Compound	Symmetry	System	Theory	Result	experiment
VNiGe	Pnma	(001) surface, 7.0 Å film	OFR2	density of states N(E) averaged over approximately E_F ± 0.2 eV 0.947 states/eV per atom	-
rock-salt BaO	Fm-3m	-	MVS	conduction-band effective mass 0.51 mₑ	BaO (phase not stated): electron mass 0.59 m_e (600 K, Hall mobility)